Task: estimate the TASK result for TlLuPI (space group R3m, rhombohedral).
Answer: mean electron mass 0.78 m_e